[PBEsol] TiFe₄In (space group No. 216), biaxial ε∥ = +0.8%, (111) plane (remark: doubtful): volume per atom = 12.9 Å³ per atom